DFT results

[r²SCAN+SOC] Ge1 N2 Ti4 (space group Cmcm), Pb replacing Ti (14-fold site), substituted fraction x = 1/24 (remark: doubtful: it includes the strain energy of another functional's geometry): ΔE_sub = 5.22 eV
[vdW-DF3-opt2] Ge3Si2 (space group C2/c), Ga substituting for Ge (site 1 of 3), 1 in 18 (remark: doubtful: it includes the strain energy of another functional's geometry): ΔE_sub = 0.36 eV
[HSE06] Co1 Pd5 (space group R32), Fe replacing Co, substituted fraction x = 1/4 (remark: doubtful: it includes the strain energy of another functional's geometry): ΔE_sub = -0.40 eV
[HSE06] TaPt9Ga2 (space group P4/mmm), Pb substituting for Ga, 1 in 8 (remark: doubtful: it includes the strain energy of another functional's geometry): ΔE_sub = 1.53 eV
[PET-OMat-S (machine-learned potential)] Hf3Ge2 (space group P4/mbm), Mn substituting for Hf (6-fold site), 1 in 18: ΔE_sub = 2.00 eV
[rVV10] orthorhombic silicon diarsenide, In replacing Si (site 1 of 2), substituted fraction x = 1/16: ΔE_sub = 0.79 eV
[SOGGA11] Al3 Pd1 (space group Pnma), Ga replacing Al (9-fold site), substituted fraction x = 1/24 (remark: doubtful: it includes the strain energy of another functional's geometry): ΔE_sub = 0.26 eV
[vdW-DF3-opt2] Y8P3Te4Se (space group R-3m), La substituting for Y (next to 3 P and 3 Te), 1 in 16 (remark: doubtful: it includes the strain energy of another functional's geometry): ΔE_sub = 0.01 eV
[HSE06] K2NiF4-type dibarium stannate, Y replacing Ba, substituted fraction x = 1/10 (remark: doubtful: it includes the strain energy of another functional's geometry): ΔE_sub = 0.73 eV
[PET-MAD-S 1.6 (machine-learned potential)] MgCuSi (space group P31m), Ge substituting for Si (next to 6 Cu and 3 Mg), 1 in 9: ΔE_sub = -0.07 eV
[rVV10] In1 S1 Sb1 (space group C2/m), Se replacing S, substituted fraction x = 1/12: ΔE_sub = 0.27 eV
[r2SCAN] C1 Fe1 Hf1 Ru2 (space group P2/m), Nb replacing Hf, substituted fraction x = 1/6: ΔE_sub = 1.26 eV
[HSE06] Al2 Ir1 Ru3 Ti2 (space group P4/mmm), Mo replacing Ru (next to 4 Al and 4 Ti), substituted fraction x = 1/12: ΔE_sub = 3.03 eV
[PBEsol] PbO2 (plumbic oxide) (space group Pnma), Pt replacing Pb, substituted fraction x = 1/8: ΔE_sub = 0.83 eV
[vdW-DF2] MoN (molybdenum mononitride) (space group P6_3/mmc), Ag replacing Mo (site 2 of 2), substituted fraction x = 1/16 (remark: doubtful: it includes the strain energy of another functional's geometry): ΔE_sub = 3.86 eV
[AM05] Pd3 Te4 (space group I4_1/amd), Pt replacing Pd (4-fold site), substituted fraction x = 1/12 (remark: doubtful: it includes the strain energy of another functional's geometry): ΔE_sub = 0.17 eV